DFT results

Task: estimate the DFT-HSE06 result for a (010) slab of Sr3PdCu (approximately 8 Å thick, indexed in the ordered unit cell, with Ba on the outermost Sr sites) (remark: doubtful: this k-mesh is coarse for a metal).
Answer: workfunction 2.3 eV

Q: What does SevenNet-l3i5 (machine-learned potential) give for the (10-10) surface of Sc3NiAl5 [P-62m] (11.6 Å film)?
A: The surface formation energy is 1.3 J m⁻².

Q: What does HSE12 give for the (001) surface of CsC2N5 [C2/c] (15.0 Å film)?
A: The electron affinity (EA) is 1.5 eV.

Task: estimate the HISS+SOC result for the (11-20) surface of Ba2AuP [R3m] (6.8 Å film).
Answer: electron affinity (EA) 2.2 eV

Q: What does TASK give for a chlorine substitutional on sulfur in Cu2ZnSiS2Se2 [C2, no. 5] (x_Cl = 25%)?
A: The total spin moment per cell is 1 μ_B and the largest local spin magnetic moment μ_spin is 0.295 μ_B.

Task: estimate the DD-RSH-CAM result for a neutral Pb vacancy in Sr2TiPbO6 [P21/c] (40-atom cell).
Answer: theoretical largest gap near EF 3.565 eV, theoretical occupied-unoccupied gap 3.565 eV, total spin moment per cell 4 μ_B and largest local spin magnetic moment μ_spin 0.859 μ_B

Q: What does DFT (LDA) give for the (11-20) surface of CoNiCu2 [P-6m2] (7.4 Å film) (remark: doubtful: it includes the strain energy of another functional's geometry)?
A: The surface formation energy is 2.9 J m⁻².

Task: estimate the DFT-HSE06 result for the (010) NiCu5 surface [Amm2, no. 38] (t_film = 7.5 Å).
Answer: theoretical bandgap 0.0 eV

Q: What does DFT-PBEsol give for MnPt5 [C2/m, no. 12]?
A: The a is 4.765 angstrom, the unit-cell parameter b is 8.288 angstrom and the c lattice constant is 4.747 angstrom.

Task: estimate the DFT-r2SCAN result for CoSiGe [P4/nmm, no. 129].
Answer: volume per atom 13 Å³ per atom

Q: What does DFT-HSE06 give for a manganese substitutional on silver in chalcopyrite silver indium ditelluride (on 1 of 8 sublattice sites) (remark: doubtful: the moment doesn't fit the electron count, so bands are partly filled on this k-mesh)?
A: The theoretical largest gap near EF is 0.879 eV, the theoretical occupied-unoccupied gap is 0.000 eV, the total spin moment per cell is 4.5 μ_B and the largest local spin magnetic moment μ_spin is 4.590 μ_B.
Measurements on undoped AgInTe2 (I-42d) find a band gap of 1.0 eV (approximate).

Q: What does DFT-PBEsol give for WTi2S6 [P-31m, no. 162]?
A: The theoretical bandgap is 0.0 eV.